Ba₃BiRuIrO₉ (Cc), (110) surface, terminated by BaBi₀.₅ (out of Ba₂Bi₂), with O and 2 O beneath, from the bulk band edges by r2SCAN => ionization energy 3.13 eV
tetragonal LaOF (P4/nmm), neutral F vacancy, F-rich by r2SCAN => formation energy 6.69 eV
Ir₃Sn₇ intermetallic (Im3̄m), (110) surface, terminated by a half-occupied layer of Sn, with Sn and Ir beneath and, on the other side, terminated by a half-occupied layer of Sn, with IrSn₂ beneath by r2SCAN => mean surface energy 0.84 J/m², mean tensile surface stress averaged over directions 1.4 N/m
Cu₂O (red copper oxide) (I4₁/amd), (101) surface, Cu-terminated, with Cu and O beneath, from the bulk band edges by HSE06 => ionization energy 5.69 eV; vs lab value: Cu2O (Pn-3m): ionisation energy = 5.15 eV (photoemission threshold)